the gas-phase dissociative electron attachment e⁻ + BH3(py) → BH2(py)⁻ + H (py: pyridine) was studied in r2SCAN-D4//ωB97X-D3(BJ) (remark: not checked against measurements), where its thermochemical threshold energy at 0 K equals 2.46 eV.

Within CCSD(T)//ωB97X-D3(BJ), the gas-phase dissociative ionization e⁻ + IF2 → IF + F⁺ + 2 e⁻ (remark: not checked against measurements) is found to have a thermochemical threshold energy at 0 K of 19.36 eV.

the gas-phase dissociative ionization e⁻ + SnCl(OEt) → SnCl + OEt⁺ (rearranged) + 2 e⁻ was studied in r2SCAN-D4//ωB97X-D3(BJ) (remark: not checked against measurements), where its thermochemical threshold energy at 0 K equals 9.73 eV.

the gas-phase dissociative electron attachment e⁻ + AsOF2 → AsF2⁻ + O was studied in r2SCAN-D4//ωB97X-D3(BJ) (remark: not checked against measurements), where its thermochemical threshold energy at 0 K equals 2.59 eV.

the electron-induced heterolytic dissociation CoCl2(NH3) → CoCl2⁻ + NH3⁺ in the gas phase was studied in PBE0-D3(BJ)//ωB97X-D3(BJ) (remark: not checked against measurements), where its thermochemical threshold energy at 0 K equals 8.71 eV.

the Br⁻ + SbCl2⁺ ion-pair channel of gas-phase SbCl2Br under electron impact was studied in r2SCAN-D4//ωB97X-D3(BJ) (remark: not checked against measurements), where its thermochemical threshold energy at 0 K equals 7.86 eV.

the ScHCl⁺ + Cl + 2e⁻ channel in electron ionization of gaseous ScHCl2 was studied in r2SCAN-D4//ωB97X-D3(BJ) (remark: not checked against measurements), where its thermochemical threshold energy at 0 K equals 12.12 eV.

Cl⁻ production by DEA to gas-phase MoO2Cl2(OH2) with MoO2Cl(OH2) as the neutral fragment was studied in B2GP-PLYP-D3(BJ)//ωB97X-D3(BJ) (remark: not checked against measurements), where its thermochemical threshold energy at 0 K equals 0.26 eV.

Within r2SCAN-D4//ωB97X-D3(BJ), the gas-phase dissociative electron attachment e⁻ + AlH2(NHMe) → AlH(NHMe)⁻ + H (remark: not checked against measurements) is found to have a thermochemical threshold energy at 0 K of 2.60 eV.

Within PBE0-D3(BJ)//ωB97X-D3(BJ), the Br⁻ + Pt(CO)2⁺ ion-pair channel of gas-phase PtBr(CO)2 under electron impact (remark: not checked against measurements) is found to have a thermochemical threshold energy at 0 K of 7.47 eV.

Within PBE0-D3(BJ)//ωB97X-D3(BJ), the HCHO⁺ + H + 2e⁻ channel in electron ionization of gaseous CH2OH (parent molecule: hydroxymethyl radical) (remark: not checked against measurements) is found to have a thermochemical threshold energy at 0 K of 12.02 eV.

the gas-phase dissociative ionization e⁻ + SiMe3(SH) → SiMe3⁺ + SH + 2 e⁻ was studied in B2GP-PLYP-D3(BJ)//ωB97X-D3(BJ) (remark: not checked against measurements), where its thermochemical threshold energy at 0 K equals 10.15 eV.